DFT results

Q: What does DFT (r2SCAN) give for trigonal SnIn₄Mg₇ [P3̄m1, No. 164]?
A: The resistivity–mean free path product along the worst axis is 18.9 ×10⁻¹⁶ Ω m².

Q: What does DFT (r2SCAN) give for AgCrIrO6 [P-31c]?
A: The Fermi-level density of states g(EF) in the presence of SOC is 0.49 per eV per atom.

Q: What does DFT (r2SCAN) give for tetragonal Au₄Sn₂GeBi [I4/mmm, No. 139]?
A: The ωp is 8.32 eV, the square root of the mean-square Fermi velocity is 11.8 ×10⁵ m/s, the product of electrical resistivity ρ and carrier mean free path λ is 8.94 ×10⁻¹⁶ Ω m², the ωp,min is 8.21 eV, the maximum plasma frequency is 8.55 eV and the resistivity–mean free path product along the best axis is 8.61 ×10⁻¹⁶ Ω m².

Task: estimate the DFT (r2SCAN) result for LaPtIn [P-62m].
Answer: interband contribution to ε2 at 3 eV 10 and interband contribution to ε2 at 5 eV 8.6

Task: estimate the r2SCAN+rVV10 result for C15H20O4 [P21].
Answer: mean C Bader volume 7.9 Å³, mean H Bader volume 6.3 Å³ and mean O Bader volume 17.2 Å³

Q: What does DFT (r2SCAN) give for MgNb3Ir4 [P4/mmm]?
A: The atomic volume is 16 Å³/atom.

Q: What does hybrid DFT (HSE06) give for tetragonal AmLiF₄ [I4₁/a, No. 88]?
A: The computed band gap is 3.9 eV.

Task: estimate the r2SCAN+U result for Rb4NaCe3O8 [R-3m].
Answer: computed band gap 0.0 eV